{"compound": "CuAu-I AlGaAs2", "system": "neutral Al antisite on the Ga site, 32-atom supercell, referenced to the pure elements", "method": "MACE-MPA-0 (machine-learned potential)", "defect formation energy [eV]": -0.26}
{"compound": "Hf4Ni4Si3Ge", "space_group": "P-43m", "system": "neutral Ni antisite on the Hf site (site 1 of 2), 24-site supercell", "method": "GGA-PBE", "remark": "doubtful: the moment doesn't fit the electron count, so bands are partly filled on this k-mesh", "net magnetic moment of the simulation cell (spin only) [μB]": 2.414, "largest atomic spin magnetic moment [μB]": 0.884}
{"compound": "W2GeSi3", "space_group": "P2/m", "system": "neutral Si antisite on the Ge site, 24-atom supercell, referenced to the pure elements", "method": "revTPSS", "remark": "doubtful: it includes the strain energy of another functional's geometry", "defect formation energy [eV]": -0.60}
{"compound": "Pb4SnTe5(11-20)", "space_group": "R-3m", "system": "film 9.1 angstroms in thickness", "method": "HSE06 hybrid DFT", "computed VBM–CBM gap [eV]": 1.25, "experimental value": "Pb0.8Sn0.2Te (alloy, Fm-3m): band gap 0.21 eV (300 K, p-type, electrolyte contact, near-surface region, capacitance-voltage extrapolation)"}
{"compound": "K3TeH", "space_group": "Pm-3m", "method": "PBE0", "computed VBM–CBM gap [eV]": 4.65}
{"compound": "CoFe", "space_group": "Pm-3m", "method": "GGA-PBE", "magnetic moment [Bohr magnetons per atom]": 2.22, "experimental value": "saturation moment per atom 2.4 μB (nearly complete atomic order)"}
{"compound": "rock-salt ScN", "system": "Ba substitutional on Sc, 1 of 16 replaced", "method": "GGA-PBEsol", "remark": "doubtful: it includes the strain energy of another functional's geometry", "substitution energy E_sub [eV]": 8.54}
{"compound": "TlF-I", "space_group": "P4/nmm", "system": "sheet, thickness 1 layer", "method": "rev-vdW-DF2", "electron affinity (EA) [eV]": 2.32}